Calculated properties

C8H32N4O16P4 in I-4, No. 82, pressurized to 4 GPa by r2SCAN+D3(BJ) -> relative change in volume ΔV/V0 -13.01 %
Mg3PN3 in P6_3/mmc, No. 194, pressurized to 1.5 GPa by DFT-r2SCAN -> relative change in volume ΔV/V0 -1.371 %
Ruddlesden-Popper distrontium stannate in I4/mmm, No. 139, pressurized to 1.5 GPa by DFT-HSE06 -> relative change in volume ΔV/V0 -1.164 %
Ba3Nb2TiO9 in P-3m1, No. 164, pressurized to 5 GPa by DFT-r2SCAN -> relative change in volume ΔV/V0 -2.589 %
Ba2CoPtN in P4/mmm, at 2 GPa by DFT-PBEsol -> relative change in volume ΔV/V0 -2.632 %
ordered Sn2.5Si0.5C2 in R3m, No. 160, pressurized to 8 GPa by r2SCAN+rVV10 -> relative change in volume ΔV/V0 -8.126 %
BaLaTi2O6 in P4/mmm, at 5 GPa by DFT-r2SCAN -> relative change in volume ΔV/V0 -2.488 %
Cd2OSe in I-42d, No. 122, pressurized to 4 GPa by DFT-HSE06 -> relative change in volume ΔV/V0 -4.759 %
pre-perovskite lead titanium oxide, pressurized to 5 GPa by DFT-r2SCAN -> relative change in volume ΔV/V0 -6.523 %
Ba2SrRuS6 in I4/m, No. 87, pressurized to 1.5 GPa by DFT-PBEsol -> relative change in volume ΔV/V0 -2.357 %
Sc4RuCo in I422, at 4 GPa by DFT-r2SCAN -> relative change in volume ΔV/V0 -3.816 %
SrBi2O6 in P-31m, at 2.5 GPa by DFT-HSE06 -> relative change in volume ΔV/V0 -3.090 %